Simulation summary

S3 Te1 Zn4 (Cm, no. 8) was studied in r2SCAN meta-GGA, where its calculated width of the largest electronic gap close to EF equals 1.398 eV and its calculated energy separation between the highest filled and lowest empty states equals 1.398 eV.
Nb6GaGe (Pm-3) was studied in HSE06 hybrid DFT, where its density of electronic states g(E) within roughly 0.4 eV on either side of the Fermi level equals 0.850 states/eV per atom.
Sr5Al6 (P-6m2) was studied in r2SCAN meta-GGA, where its density of electronic states g(E) within roughly 0.4 eV on either side of the Fermi level equals 0.545 states/eV per atom.
Within PET-OMAD-S (machine-learned potential), Ga1 Mg4 Si1 Sn2 Sr4 (Pm, no. 6) is found to have a Voigt–Reuss–Hill shear modulus of 23.53 GPa, a Young's modulus (Voigt–Reuss–Hill average) of 57.71 GPa, a Γ-point frequency of the computational cell's topmost phonon branch of 250.7 cm^-1, an energy of mixing ΔE_mix (reference states: Sr2Mg2SiSn and Sr2Mg2GaSn, both in space group P21/m) of 2.272 meV atom⁻¹, a νH of 0.226 and an isotropic aggregate VP of 4.125 km/s.